First-principles data

Within TASK, a (100) slab of orthorhombic ZrSbSe (No. 71) (slab thickness = 9.4 Å) is found to have a density of states N(E) averaged over approximately EF ± 0.2 eV of 0.132 states/eV per atom.
A (110) slab of tetragonal Sc5ZrAu4 (No. 123) (slab thickness = 4.7 Å) was studied in DFT (r2SCAN), where its density of states N(E) averaged over approximately EF ± 0.2 eV equals 0.995 states/eV per atom.
hexagonal TbPtP (No. 187) was studied in vdW-DF2, where its density of states N(E) averaged over approximately EF ± 0.2 eV equals 1.989 states/eV per atom, its avg. Fermi velocity vF equals 1.009 10⁵ m/s, its near-EF spin polarization equals -78.56 % and its maximum site-projected spin moment equals 5.632 Bohr magnetons.
A (101) slab of tetragonal Sr2Sb2Te (No. 139) (slab thickness = 16.6 Å) was studied in DFT-PBEsol (remark: doubtful), where its density of states N(E) averaged over approximately EF ± 0.2 eV equals 0.124 states/eV per atom.
A (11-20) slab of trigonal TiMo2RuN4 (No. 164) (slab thickness = 4.3 Å) was studied in DFT-PBEsol, where its density of states N(E) averaged over approximately EF ± 0.2 eV equals 0.586 states/eV per atom.
Within HISS+SOC, a (010) slab of monoclinic Y2ScZr3N6 (No. 12) (slab thickness = 4.9 Å) is found to have a density of states N(E) averaged over approximately EF ± 0.2 eV of 0.308 states/eV per atom.
The (11-20) surface of AgInSe2 (R-3m) (9.9 Å film) was studied in DFT (r2SCAN), where its density of states N(E) averaged over approximately EF ± 0.2 eV equals 0.136 states/eV per atom.
A (10-10) thin film of YZn2Ga (thickness ≈ 7 Å, indices referred to the ordered cell, Gd substituted for the outermost Y) was studied in DFT-PBEsol, where its density of states N(E) averaged over approximately EF ± 0.2 eV equals 0.710 states/eV per atom, its near-EF spin polarization equals -22.10 % and its maximum site-projected spin moment equals 6.944 Bohr magnetons.
Within MGGAC, a (10-11) slab of monoclinic MgZr2 (No. 12) (slab thickness = 13.7 Å) is found to have a density of states N(E) averaged over approximately EF ± 0.2 eV of 0.778 states/eV per atom.
Within hybrid DFT (HSE06), a (110) slab of tetragonal CaYPt2 (No. 123) (slab thickness = 7.3 Å) (remark: doubtful) is found to have a density of states N(E) averaged over approximately EF ± 0.2 eV of 0.465 states/eV per atom.
A (100) slab of tetragonal Ag3Cu (No. 129) (slab thickness = 7.1 Å) was studied in DFT (LDA), where its density of states N(E) averaged over approximately EF ± 0.2 eV equals 0.298 states/eV per atom.
Within DFT-PBEsol, the (100) surface of BaTiRhP2 (I-4m2) (7.9 Å film) is found to have a density of states N(E) averaged over approximately EF ± 0.2 eV of 0.703 states/eV per atom.
Within hybrid DFT (HSE06), a (110) slab of tetragonal PtNi2CuAl4 (No. 99) (slab thickness = 8.2 Å) is found to have a density of states N(E) averaged over approximately EF ± 0.2 eV of 0.364 states/eV per atom.
Within DFT-PBEsol, a (001) slab of cubic Ba3Pd4Zn4 (No. 217) (slab thickness = 7.9 Å) is found to have a density of states N(E) averaged over approximately EF ± 0.2 eV of 0.488 states/eV per atom.
Within DFT-PBEsol, a (100) slab of orthorhombic Mo2CoB2 (No. 71) (slab thickness = 6.3 Å) is found to have a density of states N(E) averaged over approximately EF ± 0.2 eV of 0.670 states/eV per atom.
Within DFT (LDA), a (110) slab of tetragonal RhZn8 (No. 139) (slab thickness = 11.5 Å) (remark: doubtful) is found to have a density of states N(E) averaged over approximately EF ± 0.2 eV of 0.343 states/eV per atom.
Within HISS, a (100) slab of orthorhombic NbWMo2 (No. 71) (slab thickness = 6.3 Å) is found to have a density of states N(E) averaged over approximately EF ± 0.2 eV of 0.579 states/eV per atom.
A (100) thin film of BaRh2GeP (~8 Å thick, outermost Rh replaced by Ir) was studied in DFT-PBEsol, where its density of states N(E) averaged over approximately EF ± 0.2 eV equals 0.553 states/eV per atom.
Within vdW-DF-cx, CaCuBi (P4/nmm) is found to have a density of states N(E) averaged over approximately EF ± 0.2 eV of 0.148 states/eV per atom.
tetragonal Ni2AuIn2 (No. 127) was studied in hybrid DFT (HSE06), where its density of states N(E) averaged over approximately EF ± 0.2 eV equals 0.371 states/eV per atom.
Within DFT (LDA), a (100) slab of monoclinic Sc5AsSe5 (No. 12) (slab thickness = 11.4 Å) is found to have a density of states N(E) averaged over approximately EF ± 0.2 eV of 0.561 states/eV per atom.
A (0001) slab of hexagonal MoPt3Ni3 (No. 176) (slab thickness = 6.4 Å) was studied in DFT-PBEsol, where its density of states N(E) averaged over approximately EF ± 0.2 eV equals 1.002 states/eV per atom.
Within N12, tetragonal La2Ni4P3 (No. 119) is found to have a density of states N(E) averaged over approximately EF ± 0.2 eV of 0.286 states/eV per atom.
The (010) surface of Sr2MgPt2Sn3 (Cm) (4.4 Å film) was studied in DFT (r2SCAN), where its density of states N(E) averaged over approximately EF ± 0.2 eV equals 0.559 states/eV per atom.
The (010) surface of LaCoC (P21/c) (9.4 Å film) was studied in DFT (r2SCAN), where its density of states N(E) averaged over approximately EF ± 0.2 eV equals 0.419 states/eV per atom.
A (110) slab of tetragonal TaMoN (No. 129) (slab thickness = 4.3 Å) was studied in DFT-PBEsol, where its density of states N(E) averaged over approximately EF ± 0.2 eV equals 0.603 states/eV per atom.
A (010) slab of orthorhombic NbFeP (No. 62) (slab thickness = 3.6 Å) was studied in DFT-PBEsol, where its density of states N(E) averaged over approximately EF ± 0.2 eV equals 0.994 states/eV per atom, its near-EF spin polarization equals -29.24 % and its maximum site-projected spin moment equals 0.895 Bohr magnetons.
Within DFT (r2SCAN), a (100) slab of orthorhombic GeSiCSn (No. 25) (slab thickness = 5.4 Å) is found to have a density of states N(E) averaged over approximately EF ± 0.2 eV of 0.448 states/eV per atom.
A (110) slab of tetragonal Y2NiZn (No. 123) (slab thickness = 4.8 Å) was studied in DFT (LDA), where its density of states N(E) averaged over approximately EF ± 0.2 eV equals 0.957 states/eV per atom.
Within DFT (r2SCAN), the (11-20) surface of BaHfAs2 (P63/mmc) (6.0 Å film) is found to have a density of states N(E) averaged over approximately EF ± 0.2 eV of 0.461 states/eV per atom.
Within DFT (LDA), a (001) thin film of MoNi2 (thickness ≈ 8 Å, indexed as {0001} in the underlying hexagonal cell, Cu substituted for the outermost Ni) is found to have a density of states N(E) averaged over approximately EF ± 0.2 eV of 0.565 states/eV per atom.
A (001) slab of michenerite (PdBiTe) (slab thickness = 13.3 Å) was studied in vdW-DF3-opt1, where its density of states N(E) averaged over approximately EF ± 0.2 eV equals 0.496 states/eV per atom.